* ZnLa2O4 (I4/mmm): r²SCAN (remark: doubtful: it includes the strain energy of another functional's geometry) formation energy -3.08 eV/atom
* TaRuNiCo (Pmmm): PBEsol formation energy -0.26 eV/atom
* monoclinic RhCoNi2 (C2/m): SevenNet-l3i5 (machine-learned potential) formation energy 0.07 eV/atom
* trigonal ordered WSe0.5Te1.5 (P3m1): PBE+D3(BJ) formation energy -0.17 eV/atom
* InAl3N4 (Cm): PET-MAD-S 1.6 (machine-learned potential) formation energy -1.19 eV/atom
* CsNa2CoF5 (P4/mbm): PBE+U formation energy -2.65 eV/atom
* HfTaC2 (R-3m): PBE formation energy -0.85 eV/atom
* orthorhombic Na4Cr3Fe3O12 (F222): PBE+U formation energy -1.74 eV/atom
* trigonal Sn2Ge2S7Se (P3m1): rev-vdW-DF2 formation energy -0.36 eV/atom
* rhombohedral AgGaSeTe (R3m): LDA (remark: doubtful: it includes the strain energy of another functional's geometry) formation energy 0.00 eV/atom
* cubic Laves phase TiCo2: PBE formation energy -0.31 eV/atom
* cubic SrRuO3 (Pm-3m): LDA (remark: not the ground state; doubtful: it includes the strain energy of another functional's geometry) formation energy -2.10 eV/atom
* tetragonal Nb2Pt3Co3 (P-4m2): PBEsol formation energy -0.43 eV/atom
* rock-salt ZrN: PBEsol formation energy -1.97 eV/atom [measured: formation enthalpy = -365.5 kJ/mol (298 K)]
* tetragonal BaSrNb2O6 (P4/mmm): RPBE (remark: doubtful: it includes the strain energy of another functional's geometry) formation energy -2.64 eV/atom
* NbAg (R-3m): r²SCAN formation energy 0.31 eV/atom